Computed values

- LiEuBS₃ [Pnma]: r2SCAN meta-GGA mean Bader basin volume (Li) 3.6 Å³, mean Bader basin volume (Eu) 19.5 Å³, mean Bader basin volume (B) 4.5 Å³, mean Bader basin volume (S) 29.4 Å³
- C7H5IO [P21/c]: r2SCAN+rVV10 mean Bader basin volume (C) 10.2 Å³, mean Bader basin volume (H) 6.4 Å³, mean Bader basin volume (O) 17.7 Å³, mean Bader basin volume (I) 44.9 Å³
- Sc₈C₃ON₃ [R3̄m]: r2SCAN meta-GGA mean Bader basin volume (Sc) 9.7 Å³, mean Bader basin volume (C) 16.6 Å³, mean Bader basin volume (O) 12.3 Å³, mean Bader basin volume (N) 14.9 Å³
- LaGaTe₂ [P2₁/m]: r2SCAN+rVV10 mean Bader basin volume (La) 22.6 Å³, mean Bader basin volume (Ga) 20.2 Å³, mean Bader basin volume (Te) 37.3 Å³
- ordered In₀.₄Ga₀.₄Al₀.₂ [P4/mbm]: r2SCAN meta-GGA mean Bader basin volume (In) 24.0 Å³, mean Bader basin volume (Ga) 21.0 Å³, mean Bader basin volume (Al) 17.6 Å³
- ordered Mg₀.₅Hg₀.₅Se [I4̄2d]: r2SCAN+rVV10 mean Bader basin volume (Mg) 6.8 Å³, mean Bader basin volume (Hg) 26.9 Å³, mean Bader basin volume (Se) 38.0 Å³
- Ti₆NiSn₂ [P6̄2m]: r2SCAN meta-GGA mean Bader basin volume (Ti) 13.2 Å³, mean Bader basin volume (Ni) 21.5 Å³, mean Bader basin volume (Sn) 28.9 Å³
- BaPd₃In [Imma]: r2SCAN meta-GGA mean Bader basin volume (Ba) 27.6 Å³, mean Bader basin volume (Pd) 23.2 Å³, mean Bader basin volume (In) 21.7 Å³
- Ti₂Ni₂IrPdAl₂ [P4̄m2]: r2SCAN meta-GGA mean Bader basin volume (Ti) 9.2 Å³, mean Bader basin volume (Ni) 15.1 Å³, mean Bader basin volume (Ir) 25.5 Å³, mean Bader basin volume (Pd) 21.8 Å³, mean Bader basin volume (Al) 6.7 Å³
- cubic Laves phase TmIr₂: r2SCAN meta-GGA mean Bader basin volume (Tm) 14.0 Å³, mean Bader basin volume (Ir) 19.1 Å³
- CaPdZn₂ [Cmcm]: r2SCAN meta-GGA mean Bader basin volume (Ca) 13.7 Å³, mean Bader basin volume (Pd) 23.5 Å³, mean Bader basin volume (Zn) 18.9 Å³
- Ni4Rh3Ir [C2/m]: r2SCAN meta-GGA mean Bader basin volume (Ni) 10.3 Å³, mean Bader basin volume (Rh) 14.3 Å³, mean Bader basin volume (Ir) 16.1 Å³
- alpha-NaFeO2-type KBiSe₂: r2SCAN+rVV10 mean Bader basin volume (K) 21.5 Å³, mean Bader basin volume (Bi) 23.9 Å³, mean Bader basin volume (Se) 37.2 Å³
- Dy(SeO₃)Cl [Pnma]: r2SCAN meta-GGA mean Bader basin volume (Dy) 13.7 Å³, mean Bader basin volume (Se) 16.5 Å³, mean Bader basin volume (Cl) 33.3 Å³, mean Bader basin volume (O) 15.8 Å³
- Mg2Rh3 [C2/m]: r2SCAN meta-GGA mean Bader basin volume (Mg) 6.6 Å³, mean Bader basin volume (Rh) 22.2 Å³
- K₃Y₂USe₆ [C2/m]: r2SCAN+rVV10 mean Bader basin volume (K) 21.3 Å³, mean Bader basin volume (Y) 15.5 Å³, mean Bader basin volume (U) 22.6 Å³, mean Bader basin volume (Se) 38.9 Å³